When TiO₂(112) [I4₁/amd] with a NaMgF₃(010) [Pnma] overlayer is calculated with r2SCAN+rVV10, the work per unit area to separate the interface into two free surfaces is 1.09 J m⁻², the shortest distance across the interface is 1.96 Å and the interface dipole is -0.975 eV. We ran r2SCAN+rVV10 on PbZrO₃(001) [Pbam] with a ZnTe(100) [F4̄3m] overlayer and found that its work per unit area to separate the interface into two free surfaces is 1.01 J m⁻², its shortest distance across the interface is 1.92 Å and its interface dipole is 0.852 eV. When MgSiN₂(120) [Pna2₁] with a Li₃PO₄(100) [Pnma] overlayer is calculated with r2SCAN+rVV10, the work per unit area to separate the interface into two free surfaces is 2.05 J m⁻², the shortest distance across the interface is 1.83 Å and the interface dipole is -2.03 eV. We ran r2SCAN+rVV10 on P4/nbm BaAl2Te4(100) on I4/mmm Ca4P2O(001) and found that its work per unit area to separate the interface into two free surfaces is 0.290 J m⁻², its shortest distance across the interface is 3.12 Å and its interface dipole is 0.351 eV. When TiN(001) bonded to Hf-terminated SrHfO₃(101) is calculated with r2SCAN+rVV10 (remark: this method failed a lab check: a work of adhesion's change between two substrates), the reversible work per unit area to separate the interface into two free surfaces is 2.52 J m⁻² and the adhesion work (no more than twice the surface energy of the metal) is 2.52 J m⁻². We ran r2SCAN+rVV10 on Cmcm BaPd(010) on Fm-3m La(111) and found that its work per unit area to separate the interface into two free surfaces is 0.896 J m⁻², its shortest distance across the interface is 2.79 Å and its work function difference (BaPd minus La) is -1.25 eV. When ZnIn₂Se₄(001) [I4̄] with a NaBr(100) [Fm3̄m] overlayer, lattice match 2 is calculated with r2SCAN+rVV10, the work per unit area to separate the interface into two free surfaces is 0.446 J m⁻², the shortest distance across the interface is 2.84 Å and the interface dipole is -0.765 eV. We ran r2SCAN+rVV10 on Nb₂Se₃(101̄) [P2₁/m] with a ZrTe₂(0001) [P3̄m1] overlayer and found that its work per unit area to separate the interface into two free surfaces is 0.342 J m⁻², its shortest distance across the interface is 3.36 Å and its work function difference (ZrTe₂ minus Nb₂Se₃) is 0.176 eV. When I41/amd Sn(100) on Fm-3m CaO(100) is calculated with r2SCAN+rVV10 (remark: this method failed a lab check: work of separation), the work per unit area to separate the interface into two free surfaces is 0.607 J m⁻². When PdS(001) [P4₂/m] with a BaZrO₃(100) [Pm3̄m] overlayer is calculated with r2SCAN+rVV10, the work per unit area to separate the interface into two free surfaces is 1.21 J m⁻², the shortest distance across the interface is 2.09 Å and the interface dipole is -1.22 eV. We ran r2SCAN+rVV10 on CsGeI₃(112̄0) [R3m] with a CsF(110) [Fm3̄m] overlayer and found that its work per unit area to separate the interface into two free surfaces is 0.172 J m⁻², its shortest distance across the interface is 3.08 Å and its interface dipole is -0.549 eV. We ran r2SCAN+rVV10 on MgI₂(0001) [P3̄m1] with a PtTe(0001) [R3̄m] overlayer (remark: this method failed a lab check: work of separation) and found that its work per unit area to separate the interface into two free surfaces is 0.290 J m⁻².